We ran BEEF-vdW on V_K^{0} (next to 1 Sb) in tetragonal K2Ca2SbBi [P4mm] (24-atom cell, from the pure elements) (remark: doubtful: it includes the strain energy of another functional's geometry) and found that its defect formation enthalpy ΔHf is 2.0 eV.